N₆Nb₂Ti₃ [P3̄m1, trigonal] / r²SCAN / ρ 6.30 g/cm³ / signed distance to the hull of all other phases (positive above) 124 meV atom⁻¹ / cohesive energy (E_coh) 6.54 eV per atom / DOS(EF) 0.24 per eV per atom
cadmium tetrabromoaluminate [Pc, monoclinic] / HSE / calculated direct gap Eg^dir 4.41 eV
La₄O₂₈Rb₄ReSbTa₆ [Cm, monoclinic] / r²SCANh / magnetic moment per atom 0.00 Bohr magnetons per atom
Mg₂Te₃Zn [Imm2, orthorhombic] / r²SCAN+rVV10 / ρ 4.35 g/cm³ / signed distance to the hull of all other phases (positive above) 15 meV atom⁻¹ / cohesive energy (E_coh) 2.97 eV per atom
N₆Ti₅ [C2/m, monoclinic] / r²SCAN / atomic volume 10.0 A^3/atom
Cu₃NaO₆Zr₂ [C2/m, monoclinic] / r²SCAN / E_f -2.25 eV per atom
Zn16ReP7N24 [P1], no spin / r²SCANh / E_f -0.44 eV per atom
Sc4Hf11NbN16 [P4/mmm] / DFT-LDA / calculated E_gap 0.00 eV
CrNa₆O₈ [P2₁/m, monoclinic] / r²SCAN / shear modulus G 15 GPa / Young's modulus 38 GPa
SrHf8C2N8 [P2/c] / r²SCAN / atomic volume 13.4 A^3/atom
BeSe₄Zn₃ [P4̄3m, cubic] / r²SCAN+rVV10 / E_f -0.84 eV per atom
aluminium oxyiodide [Pca2₁, orthorhombic] / HSE06+D3 / calculated E_gap 2.91 eV